Calculated properties

r2SCAN meta-GGA run on rhombohedral rhodium bismuth sulfide RhBiS2 (R-3m), Mn_Rh, 25% Mn-doped finished: lattice constant a = 3.527 Å, lattice parameter c = 24.37 Å, average nearest-neighbor distance at the 6-coordinate dopant site = 2.412 Å, change in cell volume per atom = 0.392 %
r2SCAN meta-GGA run on tetragonal silver copper tin selenide Ag2CuSnSe4 (I-4), Au_Cu, substitution level 1/4 finished: lattice constant a = 5.967 Å, lattice parameter c = 11.62 Å, average nearest-neighbor distance at the 4-coordinate dopant site = 2.560 Å, change in cell volume per atom = 1.494 %
r²SCAN+rVV10 run on trigonal hafnium zirconium tantalum sulfide HfZrTaS6 (P3m1), Cr_Ta, substitution level 1/4 finished: lattice constant a = 3.572 Å, lattice parameter c = 17.58 Å, average nearest-neighbor distance at the 6-coordinate dopant site = 2.470 Å, change in cell volume per atom = 0.410 %
r2SCAN meta-GGA run on Y3Pd2Al7 (R-3m), Si substituting for Al (6-fold site), 14.3% Si finished: lattice constant a = 5.440 Å, lattice parameter c = 25.84 Å, average nearest-neighbor distance at the 6-coordinate dopant site = 2.756 Å, change in cell volume per atom = -2.165 %
r2SCAN meta-GGA run on cubic radium thallium tantalum oxide Ra2TlTaO6 (Fm-3m), Zn_Tl, substitution level 1/4 finished: lattice constant a = 8.468 Å, average nearest-neighbor distance at the 6-coordinate dopant site = 2.215 Å, change in cell volume per atom = -1.750 %
r2SCAN meta-GGA run on rhombohedral Ti2Si5C7 (R3m), N_C (site 6 of 7), 3.57% N-doped finished: lattice constant a = 3.138 Å, lattice parameter c = 54.55 Å, average nearest-neighbor distance at the 4-coordinate dopant site = 1.944 Å, change in cell volume per atom = -0.309 %
r2SCAN meta-GGA run on ζ-V2O5 (C2/m) finished: lattice constant a = 15.45 Å, unit cell dimension b = 3.565 Å, lattice parameter c = 10.15 Å
DFT (PBEsol) run on Mg11AuZn2Ga2 (P1), middle pair finished: lattice constant a = 8.367 Å, unit cell dimension b = 9.592 Å, lattice parameter c = 9.580 Å, d_min(Au–Au) = 4.173 Å
r2SCAN meta-GGA run on LiAgGa2S4 (I-4), Zn substituting for Ag, 1 in 4 finished: lattice constant a = 5.648 Å, lattice parameter c = 10.41 Å, average nearest-neighbor distance at the 4-coordinate dopant site = 2.371 Å, change in cell volume per atom = 0.108 %
r2SCAN meta-GGA run on monoclinic lanthanum silver silicide La2AgSi (P21/m) finished: lattice constant a = 6.290 Å, unit cell dimension b = 4.484 Å, lattice parameter c = 8.480 Å, ρ = 6.178 g/cm3, avg. NN distance rNN = 3.001 Å, lattice parameter β (conventional cell) = 111.6 degrees
HSE06 hybrid DFT run on monoclinic wolframite ScNbO4 finished: lattice constant a = 4.807 Å, unit cell dimension b = 5.678 Å, lattice parameter c = 5.082 Å
r2SCAN meta-GGA run on trigonal hafnium niobium carbide HfNb2C3 (P-3m1), Ta_Nb, substitution level 1/8 finished: lattice constant a = 3.206 Å, lattice parameter c = 7.834 Å, average nearest-neighbor distance at the 6-coordinate dopant site = 2.239 Å, change in cell volume per atom = -0.117 %
r2SCAN meta-GGA run on hexagonal titanium cobalt silicide TiCoSi (P-62m), Mg_Ti, 11.1% Mg-doped finished: lattice constant a = 5.986 Å, lattice parameter c = 3.710 Å, average nearest-neighbor distance at the 15-coordinate dopant site = 2.823 Å, change in cell volume per atom = 0.549 %
r2SCAN meta-GGA run on orthorhombic Ga4As3Sb (Pmm2), Se_As (site 1 of 2), substitution level 1/12 finished: lattice constant a = 4.111 Å, unit cell dimension b = 8.240 Å, lattice parameter c = 5.794 Å, average nearest-neighbor distance at the 4-coordinate dopant site = 2.592 Å, change in cell volume per atom = 1.459 %
r2SCAN meta-GGA run on rhombohedral lanthanum lead tin oxide La2PbSnO6 (R3) finished: lattice constant a = 6.019 Å, lattice parameter c = 15.52 Å
r2SCAN meta-GGA run on alpha-PbO2 (Pbcn), Nb substituting for Pb, 25% Nb finished: lattice constant a = 5.091 Å, unit cell dimension b = 5.932 Å, lattice parameter c = 5.393 Å, average nearest-neighbor distance at the 6-coordinate dopant site = 2.027 Å, change in cell volume per atom = -1.031 %
r2SCAN meta-GGA run on Ga4Al3P7 (Imm2) finished: lattice constant a = 3.865 Å, unit cell dimension b = 27.05 Å, lattice parameter c = 5.461 Å
r2SCAN meta-GGA run on triclinic InGa6As4Sb3 (P1) finished: lattice constant a = 4.191 Å, unit cell dimension b = 7.273 Å, lattice parameter c = 12.54 Å
r2SCAN meta-GGA run on tetragonal Zn4S2SeTe (P-4m2), P_S, substitution level 1/8 finished: lattice constant a = 3.958 Å, lattice parameter c = 11.46 Å, average nearest-neighbor distance at the 4-coordinate dopant site = 2.295 Å, change in cell volume per atom = -0.069 %
r2SCAN meta-GGA run on trigonal Cd6STe5 (P3m1), Al_Cd (site 4 of 6), substitution level 1/18 finished: lattice constant a = 4.566 Å, lattice parameter c = 22.29 Å, average nearest-neighbor distance at the 4-coordinate dopant site = 2.658 Å, change in cell volume per atom = 0.067 %
r2SCAN meta-GGA run on monoclinic InAl3AsSb3 (Pm) finished: lattice constant a = 7.522 Å, unit cell dimension b = 4.340 Å, lattice parameter c = 7.548 Å
r2SCAN meta-GGA run on rhombohedral indium gallium arsenide In3Ga5As8 (R3m) finished: lattice constant a = 4.124 Å, lattice parameter c = 81.11 Å
HSE06 hybrid DFT run on ScSiSe3, Tl_Si in a sheet, substitution level 1/8 finished: lattice constant a = 6.551 Å, geometric thickness (center to center of the outermost atoms) = 3.538 Å, average nearest-neighbor distance at the 4-coordinate dopant site = 2.628 Å, change in the in-plane area per atom = 1.652 %
DFT (PBEsol) run on monoclinic tantalum tungsten molybdenum germanide TaW2MoGe8 (Pm) finished: lattice constant a = 4.747 Å, unit cell dimension b = 4.691 Å, lattice parameter c = 8.161 Å
r2SCAN meta-GGA run on monoclinic calcium chromium fluoride CaCrF5 (C2/m), Mn_Cr (site 1 of 2), substitution level 1/4 finished: lattice constant a = 7.527 Å, unit cell dimension b = 8.143 Å, lattice parameter c = 7.539 Å, average nearest-neighbor distance at the 6-coordinate dopant site = 1.924 Å, change in cell volume per atom = 0.403 %
r2SCAN meta-GGA run on TiTa3Mo4 (P4/mmm) finished: lattice constant a = 4.529 Å, lattice parameter c = 6.402 Å
DFT (PBEsol) run on SrLa2SnO6 (R3), Ce substituting for La (site 2 of 2), 1 in 8 finished: lattice constant a = 5.980 Å, lattice parameter c = 15.04 Å, average nearest-neighbor distance at the 6-coordinate dopant site = 2.406 Å, change in cell volume per atom = -0.116 %
r2SCAN meta-GGA run on Co2FeAl (Fm-3m), Cu substituting for Fe, 1 in 8 finished: lattice constant a = 5.666 Å, average nearest-neighbor distance at the 8-coordinate dopant site = 2.446 Å, change in cell volume per atom = 0.383 %
r2SCAN meta-GGA run on tetragonal calcium rhodium silicide CaRhSi (P4/nmm) finished: lattice constant a = 4.110 Å, lattice parameter c = 6.937 Å
DFT (PBEsol) run on Mn7Fe (Fm-3m) finished: lattice constant a = 6.922 Å
r2SCAN meta-GGA run on tetragonal Nb-Ni-Cu compound NbNi9Cu2 (P4/mmm), vanadium substitutional on Nb, substitution level 1/4 finished: lattice constant a = 3.551 Å, lattice parameter c = 10.53 Å, average nearest-neighbor distance at the 12-coordinate dopant site = 2.487 Å, change in cell volume per atom = -0.908 %
r2SCAN meta-GGA run on ReSeTe, Sb_Se (site 1 of 2) in a sheet, substitution level 1/12 finished: lattice constant a = 6.869 Å, unit cell dimension b = 7.033 Å, geometric thickness (center to center of the outermost atoms) = 4.056 Å, average nearest-neighbor distance at the 3-coordinate dopant site = 2.693 Å, change in the in-plane area per atom = 0.011 %